{"compound": "Al1 Ba2 S4", "space_group": "P-1, triclinic", "method": "r²SCAN+rVV10", "energy separation between the two highest valence bands [eV]": 0.00}
{"compound": "Ca2Ag7In12", "space_group": "P-6", "method": "r2SCAN", "mean net atomic charge of Ca from Bader analysis [e]": 1.44, "mean net atomic charge of Ag from Bader analysis [e]": -0.64, "mean net atomic charge of In from Bader analysis [e]": 0.14}
{"compound": "AgAu7Ga2Sb2", "space_group": "I4/mmm", "method": "r2SCAN", "real permittivity ε′ at 633 nm": -20, "imaginary relative permittivity (2nk) at 633 nm": 17}
{"compound": "B7 Cs1 H2 O12", "space_group": "C2/c, monoclinic", "method": "r2SCAN", "Cs 5p electron count per atom (filled states)": 6.0, "band center ε_5p − E_VBM of occupied Cs states [eV]": -4.84, "H 1s electron count per atom (filled states)": 0.4, "band center ε_1s − E_VBM of occupied H states [eV]": -6.22, "B 2p electron count per atom (filled states)": 1.1, "band center ε_2p − E_VBM of occupied B states [eV]": -4.67}